gaseous FeI3 (name: iron triiodide) was studied in G0W0@ωB97X-D3(BJ)//ωB97X-D3(BJ) (remark: not checked against measurements), where its EB of occupied level 1 (numbered from the HOMO, degenerate levels grouped) equals 9.3 eV, its EB of occupied level 2 (numbered from the HOMO, degenerate levels grouped) equals 9.7 eV, its EB of occupied level 3 (numbered from the HOMO, degenerate levels grouped) equals 9.9 eV, its EB of occupied level 4 (numbered from the HOMO, degenerate levels grouped) equals 10.1 eV, its EB of occupied level 5 (numbered from the HOMO, degenerate levels grouped) equals 10.1 eV and its EB of occupied level 6 (numbered from the HOMO, degenerate levels grouped) equals 10.2 eV. gaseous SiOCl (name: chlorooxosilicon) was studied in G0W0@ωB97X-D3(BJ)//ωB97X-D3(BJ) (remark: not checked against measurements), where its EB of occupied level 1 (numbered from the HOMO, degenerate levels grouped) equals 10.4 eV, its EB of occupied level 2 (numbered from the HOMO, degenerate levels grouped) equals 11.7 eV, its EB of occupied level 3 (numbered from the HOMO, degenerate levels grouped) equals 12.1 eV, its EB of occupied level 4 (numbered from the HOMO, degenerate levels grouped) equals 13.3 eV, its EB of occupied level 5 (numbered from the HOMO, degenerate levels grouped) equals 13.6 eV and its EB of occupied level 6 (numbered from the HOMO, degenerate levels grouped) equals 13.7 eV. gaseous Hf(CH2Ph)Cl3 (name: (benzyl)trichlorohafnium) was studied in G0W0@ωB97X-D3(BJ)//ωB97X-D3(BJ) (remark: not checked against measurements), where its EB of occupied level 1 (numbered from the HOMO, degenerate levels grouped) equals 8.6 eV, its EB of occupied level 2 (numbered from the HOMO, degenerate levels grouped) equals 9.9 eV, its EB of occupied level 3 (numbered from the HOMO, degenerate levels grouped) equals 10.9 eV, its EB of occupied level 4 (numbered from the HOMO, degenerate levels grouped) equals 11.3 eV, its EB of occupied level 5 (numbered from the HOMO, degenerate levels grouped) equals 11.6 eV and its EB of occupied level 6 (numbered from the HOMO, degenerate levels grouped) equals 12.1 eV. Within G0W0@ωB97X-D3(BJ)//ωB97X-D3(BJ), gaseous WO(NMe2)2 (name: bis(dimethylamido)oxotungsten) (remark: not checked against measurements) is found to have an EB of occupied level 1 (numbered from the HOMO, degenerate levels grouped) of 6.3 eV, an EB of occupied level 2 (numbered from the HOMO, degenerate levels grouped) of 9.0 eV, an EB of occupied level 3 (numbered from the HOMO, degenerate levels grouped) of 9.8 eV, an EB of occupied level 4 (numbered from the HOMO, degenerate levels grouped) of 10.7 eV, an EB of occupied level 5 (numbered from the HOMO, degenerate levels grouped) of 11.7 eV and an EB of occupied level 6 (numbered from the HOMO, degenerate levels grouped) of 12.1 eV. gaseous WF2Cl (name: chlorodifluorotungsten) was studied in G0W0@ωB97X-D3(BJ)//ωB97X-D3(BJ) (remark: not checked against measurements), where its EB of occupied level 1 (numbered from the HOMO, degenerate levels grouped) equals 8.9 eV, its EB of occupied level 2 (numbered from the HOMO, degenerate levels grouped) equals 8.9 eV, its EB of occupied level 3 (numbered from the HOMO, degenerate levels grouped) equals 9.9 eV, its EB of occupied level 4 (numbered from the HOMO, degenerate levels grouped) equals 12.5 eV, its EB of occupied level 5 (numbered from the HOMO, degenerate levels grouped) equals 12.7 eV and its EB of occupied level 6 (numbered from the HOMO, degenerate levels grouped) equals 13.2 eV. Within G0W0@ωB97X-D3(BJ)//ωB97X-D3(BJ), gaseous NbI5 (name: niobium pentaiodide) (remark: not checked against measurements) is found to have an EB of occupied level 1 (numbered from the HOMO, degenerate levels grouped) of 8.9 eV, an EB of occupied level 2 (numbered from the HOMO, degenerate levels grouped) of 9.3 eV, an EB of occupied level 3 (numbered from the HOMO, degenerate levels grouped) of 9.8 eV, an EB of occupied level 4 (numbered from the HOMO, degenerate levels grouped) of 10.9 eV, an EB of occupied level 5 (numbered from the HOMO, degenerate levels grouped) of 11.1 eV and an EB of occupied level 6 (numbered from the HOMO, degenerate levels grouped) of 11.6 eV. gaseous LuMe3 (name: trimethyllutetium) was studied in G0W0@ωB97X-D3(BJ)//ωB97X-D3(BJ) (remark: not checked against measurements), where its EB of occupied level 1 (numbered from the HOMO, degenerate levels grouped) equals 8.8 eV, its EB of occupied level 2 (numbered from the HOMO, degenerate levels grouped) equals 10.0 eV, its EB of occupied level 3 (numbered from the HOMO, degenerate levels grouped) equals 13.0 eV, its EB of occupied level 4 (numbered from the HOMO, degenerate levels grouped) equals 13.1 eV, its EB of occupied level 5 (numbered from the HOMO, degenerate levels grouped) equals 13.2 eV and its EB of occupied level 6 (numbered from the HOMO, degenerate levels grouped) equals 15.5 eV. Within G0W0@ωB97X-D3(BJ)//ωB97X-D3(BJ), gaseous Sb2 (name: diantimony) is found to have an EB of occupied level 1 (numbered from the HOMO, degenerate levels grouped) of 8.6 eV. gaseous TaO(OH)(OtBu)2 (name: bis(tert-butoxo)(hydroxo)oxotantalum) was studied in G0W0@ωB97X-D3(BJ)//ωB97X-D3(BJ) (remark: not checked against measurements), where its EB of occupied level 1 (numbered from the HOMO, degenerate levels grouped) equals 10.2 eV, its EB of occupied level 2 (numbered from the HOMO, degenerate levels grouped) equals 10.6 eV, its EB of occupied level 3 (numbered from the HOMO, degenerate levels grouped) equals 10.9 eV, its EB of occupied level 4 (numbered from the HOMO, degenerate levels grouped) equals 11.3 eV, its EB of occupied level 5 (numbered from the HOMO, degenerate levels grouped) equals 11.9 eV and its EB of occupied level 6 (numbered from the HOMO, degenerate levels grouped) equals 12.5 eV. Within G0W0@ωB97X-D3(BJ)//ωB97X-D3(BJ), gaseous Ni(NMe2)2 (name: bis(dimethylamido)nickel) (remark: not checked against measurements; a ground state's spin is unsure) is found to have an EB of occupied level 1 (numbered from the HOMO, degenerate levels grouped) of 7.3 eV, an EB of occupied level 2 (numbered from the HOMO, degenerate levels grouped) of 7.4 eV, an EB of occupied level 3 (numbered from the HOMO, degenerate levels grouped) of 8.4 eV, an EB of occupied level 4 (numbered from the HOMO, degenerate levels grouped) of 8.6 eV, an EB of occupied level 5 (numbered from the HOMO, degenerate levels grouped) of 9.0 eV and an EB of occupied level 6 (numbered from the HOMO, degenerate levels grouped) of 9.7 eV. gaseous Ga(NCO)2 (name: bis(isocyanato)gallium) was studied in G0W0@ωB97X-D3(BJ)//ωB97X-D3(BJ) (remark: not checked against measurements), where its EB of occupied level 1 (numbered from the HOMO, degenerate levels grouped) equals 9.3 eV, its EB of occupied level 2 (numbered from the HOMO, degenerate levels grouped) equals 11.3 eV, its EB of occupied level 3 (numbered from the HOMO, degenerate levels grouped) equals 11.8 eV, its EB of occupied level 4 (numbered from the HOMO, degenerate levels grouped) equals 12.4 eV, its EB of occupied level 5 (numbered from the HOMO, degenerate levels grouped) equals 15.6 eV and its EB of occupied level 6 (numbered from the HOMO, degenerate levels grouped) equals 16.0 eV. Within G0W0@ωB97X-D3(BJ)//ωB97X-D3(BJ), gaseous Mo(NtBu)2F2 (name: bis(tert-butylimido)difluoromolybdenum) (remark: not checked against measurements) is found to have an EB of occupied level 1 (numbered from the HOMO, degenerate levels grouped) of 9.2 eV, an EB of occupied level 2 (numbered from the HOMO, degenerate levels grouped) of 9.8 eV, an EB of occupied level 3 (numbered from the HOMO, degenerate levels grouped) of 10.5 eV, an EB of occupied level 4 (numbered from the HOMO, degenerate levels grouped) of 10.7 eV, an EB of occupied level 5 (numbered from the HOMO, degenerate levels grouped) of 12.2 eV and an EB of occupied level 6 (numbered from the HOMO, degenerate levels grouped) of 12.6 eV. gaseous BHEt2 (name: diethylborane) was studied in G0W0@ωB97X-D3(BJ)//ωB97X-D3(BJ), where its EB of occupied level 1 (numbered from the HOMO, degenerate levels grouped) equals 10.9 eV, its EB of occupied level 2 (numbered from the HOMO, degenerate levels grouped) equals 11.2 eV, its EB of occupied level 3 (numbered from the HOMO, degenerate levels grouped) equals 12.6 eV, its EB of occupied level 4 (numbered from the HOMO, degenerate levels grouped) equals 13.0 eV, its EB of occupied level 5 (numbered from the HOMO, degenerate levels grouped) equals 14.1 eV and its EB of occupied level 6 (numbered from the HOMO, degenerate levels grouped) equals 15.0 eV. gaseous HfF (name: hafnium monofluoride) was studied in G0W0@ωB97X-D3(BJ)//ωB97X-D3(BJ) (remark: not checked against measurements), where its EB of occupied level 1 (numbered from the HOMO, degenerate levels grouped) equals 6.9 eV, its EB of occupied level 2 (numbered from the HOMO, degenerate levels grouped) equals 7.2 eV, its EB of occupied level 3 (numbered from the HOMO, degenerate levels grouped) equals 7.8 eV, its EB of occupied level 4 (numbered from the HOMO, degenerate levels grouped) equals 15.1 eV, its EB of occupied level 5 (numbered from the HOMO, degenerate levels grouped) equals 15.7 eV and its EB of occupied level 6 (numbered from the HOMO, degenerate levels grouped) equals 35.4 eV. gaseous Rh(MeCp)(CO) (name: carbonyl(methylcyclopentadienyl)rhodium) was studied in G0W0@ωB97X-D3(BJ)//ωB97X-D3(BJ) (remark: not checked against measurements; a ground state's spin is unsure), where its EB of occupied level 1 (numbered from the HOMO, degenerate levels grouped) equals 6.7 eV, its EB of occupied level 2 (numbered from the HOMO, degenerate levels grouped) equals 7.8 eV, its EB of occupied level 3 (numbered from the HOMO, degenerate levels grouped) equals 8.5 eV, its EB of occupied level 4 (numbered from the HOMO, degenerate levels grouped) equals 9.2 eV, its EB of occupied level 5 (numbered from the HOMO, degenerate levels grouped) equals 9.7 eV and its EB of occupied level 6 (numbered from the HOMO, degenerate levels grouped) equals 10.1 eV. Within G0W0@ωB97X-D3(BJ)//ωB97X-D3(BJ), gaseous RhF2Cl (name: chlorodifluororhodium) (remark: not checked against measurements) is found to have an EB of occupied level 1 (numbered from the HOMO, degenerate levels grouped) of 10.9 eV, an EB of occupied level 2 (numbered from the HOMO, degenerate levels grouped) of 11.2 eV, an EB of occupied level 3 (numbered from the HOMO, degenerate levels grouped) of 11.4 eV, an EB of occupied level 4 (numbered from the HOMO, degenerate levels grouped) of 11.6 eV, an EB of occupied level 5 (numbered from the HOMO, degenerate levels grouped) of 11.9 eV and an EB of occupied level 6 (numbered from the HOMO, degenerate levels grouped) of 12.0 eV. Within G0W0@ωB97X-D3(BJ)//ωB97X-D3(BJ), gaseous ReOF4 (name: tetrafluorooxorhenium) (remark: not checked against measurements) is found to have an EB of occupied level 1 (numbered from the HOMO, degenerate levels grouped) of 10.9 eV, an EB of occupied level 2 (numbered from the HOMO, degenerate levels grouped) of 14.6 eV, an EB of occupied level 3 (numbered from the HOMO, degenerate levels grouped) of 15.0 eV, an EB of occupied level 4 (numbered from the HOMO, degenerate levels grouped) of 15.1 eV, an EB of occupied level 5 (numbered from the HOMO, degenerate levels grouped) of 15.5 eV and an EB of occupied level 6 (numbered from the HOMO, degenerate levels grouped) of 15.9 eV. gaseous Ni(CO)2(PMe3) (name: dicarbonyl(trimethylphosphine)nickel) was studied in G0W0@ωB97X-D3(BJ)//ωB97X-D3(BJ) (remark: not checked against measurements), where its EB of occupied level 1 (numbered from the HOMO, degenerate levels grouped) equals 7.3 eV, its EB of occupied level 2 (numbered from the HOMO, degenerate levels grouped) equals 7.3 eV, its EB of occupied level 3 (numbered from the HOMO, degenerate levels grouped) equals 7.3 eV, its EB of occupied level 4 (numbered from the HOMO, degenerate levels grouped) equals 7.5 eV, its EB of occupied level 5 (numbered from the HOMO, degenerate levels grouped) equals 7.8 eV and its EB of occupied level 6 (numbered from the HOMO, degenerate levels grouped) equals 10.3 eV. Within G0W0@ωB97X-D3(BJ)//ωB97X-D3(BJ), gaseous P(CF3) (name: (trifluoromethyl)phosphorus) (remark: not checked against measurements) is found to have an EB of occupied level 1 (numbered from the HOMO, degenerate levels grouped) of 10.7 eV, an EB of occupied level 2 (numbered from the HOMO, degenerate levels grouped) of 12.2 eV, an EB of occupied level 3 (numbered from the HOMO, degenerate levels grouped) of 12.8 eV, an EB of occupied level 4 (numbered from the HOMO, degenerate levels grouped) of 15.4 eV, an EB of occupied level 5 (numbered from the HOMO, degenerate levels grouped) of 16.0 eV and an EB of occupied level 6 (numbered from the HOMO, degenerate levels grouped) of 16.6 eV. gaseous Hf(OtBu)3 (name: tris(tert-butoxo)hafnium) was studied in G0W0@ωB97X-D3(BJ)//ωB97X-D3(BJ) (remark: not checked against measurements), where its EB of occupied level 1 (numbered from the HOMO, degenerate levels grouped) equals 6.0 eV, its EB of occupied level 2 (numbered from the HOMO, degenerate levels grouped) equals 9.7 eV, its EB of occupied level 3 (numbered from the HOMO, degenerate levels grouped) equals 9.9 eV, its EB of occupied level 4 (numbered from the HOMO, degenerate levels grouped) equals 10.3 eV, its EB of occupied level 5 (numbered from the HOMO, degenerate levels grouped) equals 12.4 eV and its EB of occupied level 6 (numbered from the HOMO, degenerate levels grouped) equals 13.1 eV. Within G0W0@ωB97X-D3(BJ)//ωB97X-D3(BJ), gaseous Si(CH2Ph)F3 (name: (benzyl)trifluorosilane) is found to have an EB of occupied level 1 (numbered from the HOMO, degenerate levels grouped) of 9.2 eV, an EB of occupied level 2 (numbered from the HOMO, degenerate levels grouped) of 9.5 eV, an EB of occupied level 3 (numbered from the HOMO, degenerate levels grouped) of 12.4 eV, an EB of occupied level 4 (numbered from the HOMO, degenerate levels grouped) of 12.5 eV, an EB of occupied level 5 (numbered from the HOMO, degenerate levels grouped) of 13.8 eV and an EB of occupied level 6 (numbered from the HOMO, degenerate levels grouped) of 14.1 eV. Within G0W0@ωB97X-D3(BJ)//ωB97X-D3(BJ), gaseous WH2Cl2 (name: dichlorodihydridotungsten) (remark: not checked against measurements) is found to have an EB of occupied level 1 (numbered from the HOMO, degenerate levels grouped) of 8.5 eV, an EB of occupied level 2 (numbered from the HOMO, degenerate levels grouped) of 9.0 eV, an EB of occupied level 3 (numbered from the HOMO, degenerate levels grouped) of 12.0 eV, an EB of occupied level 4 (numbered from the HOMO, degenerate levels grouped) of 12.3 eV, an EB of occupied level 5 (numbered from the HOMO, degenerate levels grouped) of 12.3 eV and an EB of occupied level 6 (numbered from the HOMO, degenerate levels grouped) of 12.5 eV. gaseous ZrBr3 (name: zirconium tribromide) was studied in G0W0@ωB97X-D3(BJ)//ωB97X-D3(BJ) (remark: not checked against measurements), where its EB of occupied level 1 (numbered from the HOMO, degenerate levels grouped) equals 8.1 eV, its EB of occupied level 2 (numbered from the HOMO, degenerate levels grouped) equals 11.0 eV, its EB of occupied level 3 (numbered from the HOMO, degenerate levels grouped) equals 11.5 eV, its EB of occupied level 4 (numbered from the HOMO, degenerate levels grouped) equals 12.3 eV, its EB of occupied level 5 (numbered from the HOMO, degenerate levels grouped) equals 12.8 eV and its EB of occupied level 6 (numbered from the HOMO, degenerate levels grouped) equals 23.8 eV. gaseous ZnCl(NMe2) (name: chloro(dimethylamido)zinc) was studied in G0W0@ωB97X-D3(BJ)//ωB97X-D3(BJ), where its EB of occupied level 1 (numbered from the HOMO, degenerate levels grouped) equals 8.3 eV. gaseous PbH3 (name: lead trihydride) was studied in G0W0@ωB97X-D3(BJ)//ωB97X-D3(BJ) (remark: not checked against measurements), where its EB of occupied level 1 (numbered from the HOMO, degenerate levels grouped) equals 8.4 eV, its EB of occupied level 2 (numbered from the HOMO, degenerate levels grouped) equals 11.2 eV, its EB of occupied level 3 (numbered from the HOMO, degenerate levels grouped) equals 11.7 eV, its EB of occupied level 4 (numbered from the HOMO, degenerate levels grouped) equals 17.2 eV and its EB of occupied level 5 (numbered from the HOMO, degenerate levels grouped) equals 17.9 eV. Within G0W0@ωB97X-D3(BJ)//ωB97X-D3(BJ), gaseous Se(CF3)2 (name: bis(trifluoromethyl)selenium) is found to have an EB of occupied level 1 (numbered from the HOMO, degenerate levels grouped) of 10.6 eV, an EB of occupied level 2 (numbered from the HOMO, degenerate levels grouped) of 13.0 eV, an EB of occupied level 3 (numbered from the HOMO, degenerate levels grouped) of 13.6 eV, an EB of occupied level 4 (numbered from the HOMO, degenerate levels grouped) of 15.8 eV, an EB of occupied level 5 (numbered from the HOMO, degenerate levels grouped) of 16.3 eV and an EB of occupied level 6 (numbered from the HOMO, degenerate levels grouped) of 16.6 eV. Within G0W0@ωB97X-D3(BJ)//ωB97X-D3(BJ), gaseous VCl3(NMe2) (name: trichloro(dimethylamido)vanadium) (remark: not checked against measurements) is found to have an EB of occupied level 1 (numbered from the HOMO, degenerate levels grouped) of 9.2 eV, an EB of occupied level 2 (numbered from the HOMO, degenerate levels grouped) of 9.8 eV, an EB of occupied level 3 (numbered from the HOMO, degenerate levels grouped) of 10.2 eV, an EB of occupied level 4 (numbered from the HOMO, degenerate levels grouped) of 11.1 eV, an EB of occupied level 5 (numbered from the HOMO, degenerate levels grouped) of 11.6 eV and an EB of occupied level 6 (numbered from the HOMO, degenerate levels grouped) of 11.9 eV. gaseous PH2F (name: fluorophosphine) was studied in G0W0@ωB97X-D3(BJ)//ωB97X-D3(BJ), where its EB of occupied level 1 (numbered from the HOMO, degenerate levels grouped) equals 10.7 eV, its EB of occupied level 2 (numbered from the HOMO, degenerate levels grouped) equals 13.5 eV, its EB of occupied level 3 (numbered from the HOMO, degenerate levels grouped) equals 16.1 eV, its EB of occupied level 4 (numbered from the HOMO, degenerate levels grouped) equals 16.7 eV and its EB of occupied level 5 (numbered from the HOMO, degenerate levels grouped) equals 17.2 eV. Within G0W0@ωB97X-D3(BJ)//ωB97X-D3(BJ), gaseous MnI2 (name: manganese diiodide) (remark: not checked against measurements) is found to have an EB of occupied level 1 (numbered from the HOMO, degenerate levels grouped) of 9.7 eV, an EB of occupied level 2 (numbered from the HOMO, degenerate levels grouped) of 10.0 eV, an EB of occupied level 3 (numbered from the HOMO, degenerate levels grouped) of 10.1 eV, an EB of occupied level 4 (numbered from the HOMO, degenerate levels grouped) of 10.2 eV, an EB of occupied level 5 (numbered from the HOMO, degenerate levels grouped) of 10.7 eV and an EB of occupied level 6 (numbered from the HOMO, degenerate levels grouped) of 11.4 eV. Within G0W0@ωB97X-D3(BJ)//ωB97X-D3(BJ), gaseous SnH2(OH) (name: dihydrido(hydroxo)tin) (remark: not checked against measurements) is found to have an EB of occupied level 1 (numbered from the HOMO, degenerate levels grouped) of 8.6 eV, an EB of occupied level 2 (numbered from the HOMO, degenerate levels grouped) of 11.2 eV, an EB of occupied level 3 (numbered from the HOMO, degenerate levels grouped) of 11.6 eV, an EB of occupied level 4 (numbered from the HOMO, degenerate levels grouped) of 12.2 eV, an EB of occupied level 5 (numbered from the HOMO, degenerate levels grouped) of 12.2 eV and an EB of occupied level 6 (numbered from the HOMO, degenerate levels grouped) of 12.6 eV. gaseous SeH(hmds) (name: (bis(trimethylsilyl)amido)hydridoselenium) was studied in G0W0@ωB97X-D3(BJ)//ωB97X-D3(BJ), where its EB of occupied level 1 (numbered from the HOMO, degenerate levels grouped) equals 8.7 eV, its EB of occupied level 2 (numbered from the HOMO, degenerate levels grouped) equals 9.1 eV, its EB of occupied level 3 (numbered from the HOMO, degenerate levels grouped) equals 10.8 eV, its EB of occupied level 4 (numbered from the HOMO, degenerate levels grouped) equals 11.3 eV, its EB of occupied level 5 (numbered from the HOMO, degenerate levels grouped) equals 12.2 eV and its EB of occupied level 6 (numbered from the HOMO, degenerate levels grouped) equals 12.4 eV. gaseous Ta(SiMe3)Cl4 (name: tetrachloro(trimethylsilyl)tantalum) was studied in G0W0@ωB97X-D3(BJ)//ωB97X-D3(BJ) (remark: not checked against measurements), where its EB of occupied level 1 (numbered from the HOMO, degenerate levels grouped) equals 9.1 eV, its EB of occupied level 2 (numbered from the HOMO, degenerate levels grouped) equals 11.0 eV, its EB of occupied level 3 (numbered from the HOMO, degenerate levels grouped) equals 11.2 eV, its EB of occupied level 4 (numbered from the HOMO, degenerate levels grouped) equals 11.6 eV, its EB of occupied level 5 (numbered from the HOMO, degenerate levels grouped) equals 11.9 eV and its EB of occupied level 6 (numbered from the HOMO, degenerate levels grouped) equals 12.6 eV.